Computed values

- nickel (Fm3̄m, cubic), step running along the [011] direction on the (100) facet, 8-fold coordinated Ni atom (neighbors within 2.94 Å) on the stepped (5 1̄ 1) surface with 6.1 Å wide terraces and unreconstructed single-layer steps: GGA-PBEsol outward relaxation perpendicular to the vicinal surface relative to the bulk-terminated position -0.04 angstrom, mean bond strain with respect to the bulk crystal -1.2 %, ε_d − E_F (occupied states only) -1.73 eV, on-site magnetic moment m 0.74 μ_B
- (011̄1)-oriented alumina surface (R3̄c, rhombohedral), corundum-type structure, 11.8 Å slab, relaxed in the 1×1 cell, a corrugated cut whose sides interlock by 0.44 Å, with O outermost on both sides, for the Al atom 0.41 Å below the outermost atom: r²SCAN (remark: may depend on the slab's thickness) outward displacement from the ideal bulk position -0.30 angstrom, in-plane shift Δr_∥ from the bulk lattice site 0.27 angstrom, q_Bader 2.47 e, shortest Al-O interatomic distance 1.724 angstrom
- (111)-oriented strontium titanate surface (Pm3̄m, cubic), cubic perovskite structure, 15.8 Å slab, relaxed in the 1×1 cell, a cut that shares one atomic plane's atoms between the two sides, with O outermost on one side and Sr and O on the other, on the side cut with O outermost, for the Sr atom 1.97 Å below the outermost atom: r²SCAN (remark: in r2SCAN the structure is unstable, or nearly so, even before it's strained; may depend on the slab's thickness) outward displacement from the ideal bulk position 0.04 angstrom, in-plane shift Δr_∥ from the bulk lattice site 0.08 angstrom, q_Bader 1.63 e, shortest Sr-O interatomic distance 2.593 angstrom
- rhodium silicide (Rh₂Si) (Pnma, orthorhombic), (001) facet, Co₂Si-type, lattice axes b < a < c, slab thickness 22.1 Å, relaxed 1×1, cut between layers separated by 0.80 Å, Rh outermost on each side, Si lying 2.00 Å under the outermost atom: r²SCAN (remark: r2SCAN probably overstates the clean faces' magnetism) outward displacement from the ideal bulk position 0.06 angstrom, in-plane shift Δr_∥ from the bulk lattice site 0.00 angstrom, q_Bader 1.22 e, shortest Si-Rh interatomic distance 2.342 angstrom
- titanium (P6₃/mmc, hexagonal), kink along the alternating A/B close-packed steps between (0001) terraces, unreconstructed, from vicinal (1̄ 3 2̄ 18), kink spacing 7.2 Å, terrace width 9.0 Å, averaged over A and B steps and over Ti atoms with coordination number 11 (cutoff 3.41 Å): GGA-PBEsol outward relaxation perpendicular to the vicinal surface relative to the bulk-terminated position -0.05 angstrom, mean bond strain with respect to the bulk crystal -1.4 %, ε_d − E_F (occupied states only) -1.25 eV
- CuBe (Pm-3m), (111) surface, 15.4 Å slab, relaxed in the 1×1 cell, cut between atomic planes 0.77 Å apart, with Cu outermost on one side and Be on the other, on the side cut with Cu outermost, for the Be atom 0.66 Å below the outermost atom: r²SCAN outward displacement from the ideal bulk position -0.08 angstrom, in-plane shift Δr_∥ from the bulk lattice site 0.00 angstrom, q_Bader 1.39 e, shortest Be-Cu interatomic distance 2.26 angstrom
- (110)-oriented barium stannate surface (Pm3̄m, cubic), cubic perovskite structure, 17.5 Å slab, relaxed in the 1×1 cell, a cut that shares one atomic plane's atoms between the two sides, with O outermost on both sides, for the Sn atom 1.26 Å below the outermost atom: r²SCAN (remark: may depend on the slab's thickness) outward displacement from the ideal bulk position -0.08 angstrom, in-plane shift Δr_∥ from the bulk lattice site 0.05 angstrom, q_Bader 2.38 e, shortest Sn-O interatomic distance 1.941 angstrom
- (100)-oriented aluminum antimonide surface (F4̄3m, cubic), slab thickness 18.5 Å, surface cell 1×1, ions relaxed, plane spacing d = 1.54 Å at the cut, as-cut terminations Al and Sb, Al side, Al atom at depth 1.74 Å (outermost atom at 0): r²SCAN (remark: the clean faces are a reconstruction, which may need heat to form; may depend on the slab's thickness) outward displacement from the ideal bulk position 0.03 angstrom, in-plane shift Δr_∥ from the bulk lattice site 0.03 angstrom, q_Bader 1.42 e, shortest Al-Sb interatomic distance 2.687 angstrom
- LiNbO3 (R3c), (10-10) surface, LiNbO3-type structure, 13.3 Å slab, relaxed in the 1×1 cell, cut between atomic planes 1.13 Å apart, with O outermost on both sides, on one of the slab's two faces, for the Li atom 0.72 Å below the outermost atom: r²SCAN (remark: a lower magnetic state may have been missed; a lower structure may be missing; may depend on the slab's thickness) outward displacement from the ideal bulk position 0.34 angstrom, in-plane shift Δr_∥ from the bulk lattice site 0.89 angstrom, q_Bader 0.92 e, shortest Li-O interatomic distance 1.887 angstrom
- (011̄2)-oriented yttrium surface (P6₃/mmc, hexagonal), slab thickness 17.0 Å, relaxed 1×1 surface cell, interlayer spacing at the cut 1.42 Å, Y at a depth of 0.55 Å from the outermost atom: r²SCAN (remark: a lower, probably false magnetic state was set aside) outward displacement from the ideal bulk position -0.02 angstrom, in-plane shift Δr_∥ from the bulk lattice site 0.01 angstrom, d_min(Y-Y) 3.492 angstrom
- (100)-oriented ruthenium dioxide surface (P4₂/mnm, tetragonal), rutile structure, 17.9 Å thick slab, O-terminated on both sides, relaxed in a (1×1) surface cell, cleaved between atomic planes 0.50 Å apart, topmost O atom: r²SCAN outward displacement from the ideal bulk position 0.09 angstrom, in-plane shift Δr_∥ from the bulk lattice site 0.27 angstrom, q_Bader -0.81 e, shortest O-Ru interatomic distance 1.901 angstrom
- nickel monoaluminide (Pm3̄m, cubic), kink in the [11̄1]-oriented step on the (110) surface, non-reconstructed vicinal (6 5 2̄), kinks 8.3 Å apart, terraces 7.7 Å wide, Al-poor kink (ΔN_Al = −0.5 vs. crystal plus terraces), averaged over Al sites with CN = 10 (cutoff 2.98 Å): GGA-PBEsol outward relaxation perpendicular to the vicinal surface relative to the bulk-terminated position 0.10 angstrom, mean bond strain with respect to the bulk crystal 0.5 %